| Formula | System | Functional | Remark | Energy difference ΔE with respect to N at the surface adsorption site [eV] |
|---|---|---|---|---|
| subsurface interstitial N under the Si-terminated C54-TiSi2(111) surface | axes a < b < c, the most weakly bound atom of an adsorbed layer of 4.4 N atoms/nm² (3 per cell), with the others left on the surface, most stable site up to 2.15 Å deep | r2SCAN+rVV10 on rescaled rev-vdW-DF2 geometries | the same calculation in rev-vdW-DF2 missed its lab check on pure metals; the clean surface is partly reconstructed | 1.12 |
| subsurface interstitial N under the Ru(0001) surface | the most weakly bound atom of an adsorbed layer of 5.2 N atoms/nm² (3 per cell), with the others left on the surface, most stable site up to 2.15 Å deep | BEEF-vdW on rescaled rev-vdW-DF2 geometries | the same calculation in rev-vdW-DF2 missed its lab check on pure metals | 1.82 |
| Mo(110) with subsurface interstitial N | N coverage 10.7 atoms/nm² (6 per cell), most weakly bound atom at its most stable subsurface site within 2.15 Å of the surface, the rest staying adsorbed | BEEF-vdW on rescaled rev-vdW-DF2 geometries | the same calculation in rev-vdW-DF2 missed its lab check on pure metals | -0.15 |
| subsurface interstitial N under the Pt(111) surface | the most weakly bound atom of an adsorbed layer of 4.2 N atoms/nm² (2 per cell), with the others left on the surface, most stable site up to 2.15 Å deep | RPBE on rescaled rev-vdW-DF2 geometries | the same calculation in rev-vdW-DF2 missed its lab check on pure metals; reference state: metastable, as a structure with two adatoms bonded lies lower | 0.70 |